Computed values

| compound | case | theory | remark | result |
|---|---|---|---|---|
| Si0.5Ge0.5(100)-(2×1), with one H on each dimer atom | etch step (*Si)2GeF2 + HF(g) → (*Si)GeF3 + *SiH (HF breaking the Ge-Si back bond; once the site has reacted with 1 HF), at a site where one Ge atom starts bonded to F at 1.74, F at 1.76, Si at 2.39, Si at 2.39 Å, 1.22 nm² cell | r2SCAN+rVV10 | one random arrangement of the alloy | Ge-F distance at the transition state (a bond that the reaction forms) 1.96 Å; Si-H distance at the transition state (a bond that the reaction forms) 1.79 Å; F-H distance at the transition state (a bond that the reaction breaks) 1.17 Å; Ge-Si distance at the transition state (a bond that the reaction breaks) 2.94 Å; lower bound on the transition state's imaginary frequency 898 cm-1 |
| Ge(110) surface with each topmost Ge atom bonded to one H atom | etch step (*Ge)(*GeH)2GeF + HF(g) → (*Ge)(*GeH)GeF2 + *GeH2 (HF breaking the Ge-Ge chain bond), periodic slab with a lateral area of 1.36 nm² | r2SCAN+rVV10 | - | Ge-F distance at the transition state (a bond that the reaction forms) 2.00 Å; Ge-H distance at the transition state (a bond that the reaction forms) 1.81 Å; F-H distance at the transition state (a bond that the reaction breaks) 1.14 Å; Ge-Ge distance at the transition state (a bond that the reaction breaks) 3.04 Å; lower bound on the transition state's imaginary frequency 674 cm-1 |